low-density non-crystalline InGaZnO4 (mass density 5.53 g/cm³), Zn atom (neighbours O at 1.99, 2.00, 2.09, 2.11 and 2.11 Å; nearest metal Zn at 3.01 Å; 6.3 Å from the defect) at an O vacancy (charge +1; the missing O was bonded to 3 In and 1 Ga; nearest metals Ga at 2.2 Å, In at 2.3 Å, In at 2.4 Å, In at 2.8 Å and In at 3.0 Å) by LAK on r²SCAN geometries (remark: a learned potential made the glass; this form is never the stable one in HSE06) => net s spin on the atom (in its PAW sphere) 0.002 electrons, net p spin on the atom (in its PAW sphere) 0.003 electrons, net d spin on the atom (in its PAW sphere) 0.009 electrons